{"formula": "monoclinic hafnium oxide", "case": "Se atom occupying an O lattice site (SeO), on the O site with 4 Hf neighbours at a mean 2.20 Å, net spin 0 μB at charge +4 and 1 μB at charge +3, in a metastable form at charge +3", "xc": "r²SCAN", "remark": "it has rearranged away from the named sites; one charge is never the lowest (negative U); the host also self-traps holes; such barriers missed their lab check, and real ones can be far lower", "classical activation energy for hole capture at charge +3, from the CC diagram [eV]": 0.01, "activation barrier for capture of a hole at charge +3, Marcus model [eV]": 0.00}
{"formula": "diamond cubic Si", "sg": "Fd-3m", "case": "Mn on Si's site, net spin 4 μB at charge -1 and 5 μB at charge -2", "xc": "DD-r2SCAN", "remark": "from an extrapolated curve; such barriers missed their lab check, and real ones can be far lower", "classical activation energy for hole capture at charge -2, from the CC diagram [eV]": 2.19}
{"formula": "beta-silicon nitride", "case": "Cr atom occupying a Si lattice site (CrSi), net spin 3 μB at charge -1 and 4 μB at charge -2", "xc": "r²SCAN", "remark": "such barriers missed their lab check, and real ones can be far lower", "ΔE_b for electron capture, q = -1 (classical, from potential energy curves along the configuration coordinate) [eV]": 0.13, "Marcus electron-capture barrier, q = -1 [eV]": 0.10}
{"formula": "4H-silicon carbide", "case": "N interstitial (N_i), net spin 1 μB at charge 0 and 0 μB at charge -1, in a metastable form at charge -1", "xc": "DD-r2SCAN", "remark": "such barriers missed their lab check, and real ones can be far lower", "ΔE_b for electron capture, q = 0 (classical, from potential energy curves along the configuration coordinate) [eV]": 0.04, "Marcus electron-capture barrier, q = 0 [eV]": 0.00, "activation barrier for capture of a hole at charge -1, Marcus model [eV]": 0.76}